Simulation summary

Lu-substituted wurtzite Ga0.75Sc0.25N (16.7% cation-site substitution), cell and ions relaxed to zero stress, one Ga28Sc12Lu8N48 SQS cell, single ferroelectric domain / r2SCAN+rVV10 / clamped-ion piezoelectric constant e33: -0.79 C/m² / internal-strain part of the piezoelectric constant e33: 3.09 C/m² / clamped-ion elastic constant C33: 333 GPa
YReB4 (Pbam), crystal structure from r2SCAN, cell edges c, a, b in order of increasing length / r2SCAN + SOC / mean Fermi velocity: 3.26 ×10⁵ m/s
outward diffusive transport of O at the mixed Al–Sc termination of Al3Sc(111), 4.6 O/nm² adlayer (4 per cell), initial state: weakest-bound atom at its most stable site up to 2.15 Å deep, final state: at its most stable surface site, others adsorbed throughout / RPBE on rescaled rev-vdW-DF2 geometries (remark: not checked against measurements) / overall barrier (without zero-point energy): 0.06 eV
pseudomorphic Au on Rh(111), 3 monolayers / r2SCAN+rVV10 (remark: the slab's magnetism may be an artefact) / work function: 5.53 eV / shortest distance from the first layer to substrate Rh: 2.87 Å / Bader charge per atom of the first layer: -0.04 e / magnitude of the top layer's Hirshfeld spin moment per atom: 0.00 μB / top layer's d-band centre relative to the Fermi level: -3.85 eV
model native oxide of W: a-WO3, 4.1 OH nm⁻², MoCl5 adsorbed on a full inhibitor layer of butylphosphonic acid (bound by BuPO3H2 + OH* → PC4H10O3* + H2O; 1.4 per nm²), 10 Pa gas pressure, 1.46 nm² cell / transition-state theory on optB88-vdW//r2SCAN+rVV10 (remark: not checked against measurements; one patch of a glass that a learned potential made; with estimated vibrations) / log10 of the equilibrium fractional coverage by the intact molecule, ignoring reactions (400 °C): -6.6
COOH adsorbate on the silicon-terminated (112) face of tetragonal-phase WSi2 / optB88-vdW//rev-vdW-DF2 (remark: the same calculation in rev-vdW-DF2 missed its lab check) / formation energy (against H2O(g), CH4(g) and H2(g)): 1.24 eV
amorphous HfO2 with 6.7 OH per nm², C atom (bonded to 3 F and C) of intact adsorbed CF3COOH, coverage 0.84 per nm² / r2SCAN+rVV10 (remark: one small patch, and a learned potential made the glass; at best metastable, as a reacted form is lower; a bond of the surface opens) / bond length C-F: 1.34 Å / bond length C-C: 1.54 Å / height above the adsorbate-free surface's top heavy atom: 0.6 Å
amorphous SiO2 with 4.1 OH per nm², reaction O-H* + MoOF4 → O-MoOF3* + HF at a full inhibitor layer of (dimethylamino)trimethylsilane (bound by SiMe3(NMe2) + H* → SiC3H9* + C2H7N; 2.8 per nm²), less one molecule per cell,, 1.45 nm² cell, gas at 10 Pa / transition-state theory on ωB97M-V//r2SCAN+rVV10 (remark: not checked against measurements; one patch of a glass that a learned potential made; the slab has a lower form; with estimated vibrations) / log10 of the net rate per site in s⁻¹, ignoring competing reactions (250 °C): -2.4 / log10 of the net rate per site in s⁻¹, ignoring competing reactions (400 °C): -1.8 / log10 of the net rate per site in s⁻¹, ignoring competing reactions (550 °C): -1.5
activated complex through which WCl5 and SiH(CH3)3 exchange ligands in the gas phase to form WHCl4 and SiCl(CH3)3, reaction path with spin multiplicity 2 / ωB97X-D3(BJ) / Si-Cl distance (forming bond): 2.44 Å / Si-Cl Mayer bond order (forming bond): 0.53
wurtzite AlN co-doped with Sr (4.17% of cation sites) and Sn (4.17% of cation sites), cell and ions relaxed to zero stress, one Al44Sr2Sn2N48 SQS cell, single ferroelectric domain / DFT-PBEsol (remark: not checked against measurements) / elastic constant C11: 337 GPa / elastic constant C12: 130 GPa / elastic constant C13: 107 GPa / elastic constant C33: 319 GPa / elastic constant C44: 98 GPa
dissociative electron ionization of gaseous In(O)H to a weakly bound InO⁺ complex plus H and 2e⁻ / CCSD(T)//ωB97X-D3(BJ) (remark: not checked against measurements) / thermochemical threshold energy at 0 K: 11.43 eV
the gas-phase dissociative ionization e⁻ + Pt(CO)2(OH2) → Pt(CO)(OH2) + CO⁺ + 2 e⁻ / CCSD(T)//ωB97X-D3(BJ) (remark: not checked against measurements) / thermochemical threshold energy at 0 K: 14.76 eV